compound  case  method  Al-O bond length of the newly formed bond in the product [angstrom]
hydroxylated TiO2 (anatase) (001), 4.7 terminal OH/nm^2  reaction O-H* + AlCl3 → O-AlCl2* + HCl (first ligand exchange), A = 1.28 nm² per surface cell  r²SCAN+rVV10  1.73
hydroxylated α-Al2O3(0001), with 15.3 bridging OH per nm²  reaction O-SiMe3* + [AlMe2(OiPr)]2 → O-Al2Me3(OiPr)2* + SiMe4 (inhibitor's displacement; following O-H* + SiMe3(NMe2) → O-SiMe3* + HNMe2; the grafted Si is bonded to one O of the surface), 1.37 nm² cell  r²SCAN+rVV10  1.76